Computed values

optB88-vdW run on ZnSiS3 (R3m), sheet, 1 layer finished: electronic DOS in a window of about ±0.2 eV centered on the Fermi energy = 0.256 states/eV per atom
PBEsol run on α-magnesium hydride (P42/mnm, no. 136), Ga dopant on a Mg site (Ga_Mg), 1 out of 16 (remark: doubtful) finished: cell spin magnetic moment = 0.097 μ_B, maximum local spin moment = 0.024 μ_B
PBE run on KMo3Te3 (P63/m, no. 176) finished: calculated energy gap between occupied and unoccupied states = 0.000 eV
revPBE run on TiW4 (R-3m, no. 166), (0001) surface, 4.6-Å-thick slab (remark: doubtful: it includes the strain energy of another functional's geometry) finished: surface energy σ = 3.40 J/m²
PBEsol run on RbTlO (P4/nmm), P substituting for O, 1 in 8 finished: maximum local spin moment = 0.193 μ_B
PBE+D3(BJ) run on YBi2SbS6 (Cm, no. 8), freestanding sheet, 1-layer-thick film finished: heat of formation = -0.83 eV/atom
PBE run on ScCoTe (F-43m, no. 216), (110) surface, 8.6-Å-thick slab finished: surface energy σ = 1.14 J/m²
PBE run on gallium phosphide, (110) surface, 5.8-Å-thick slab finished: calculated energy gap = 0.50 eV [experimental value: GaP (F-43m): band gap 2.25 eV (p-type)]
PBEsol run on silicon dicarbide (P-3m1, no. 164), (11-20) surface, 5.8-Å-thick slab finished: surface energy σ = 1.54 J/m²
LDA run on NaScHgCd (P4mm), (110) surface, 9.8 Å film (remark: doubtful) finished: electronic DOS in a window of about ±0.2 eV centered on the Fermi energy = 0.933 states/eV per atom
PBE run on Sc2AlN3 (C2/m) finished: average electron effective mass = 0.31 mₑ
SevenNet-0+D3(BJ) (machine-learned potential) run on Ga2SeS (P3m1), As substituting for Se (site 2 of 2), 1 in 8 finished: substitution energy E_sub = 1.21 eV